Calculated properties

InGaZnO₄ (amorphous, low density, 5.24 g/cm³), In atom (bonded to 5 O; 3.44 Å from the defect) at an O vacancy (charge 0; the missing O was bonded to 3 In and 1 Zn; nearest metals In at 1.5 Å, In at 2.0 Å, Zn at 2.8 Å, In at 2.8 Å and In at 3.3 Å) by r2SCAN meta-GGA (remark: such values missed their lab check, which had only other elements; a learned potential made the glass; the sign means little, as η is near 1) -> C_Q (e²qQ/h) of ¹¹⁵In 82 MHz, quadrupolar asymmetry parameter η_Q 0.90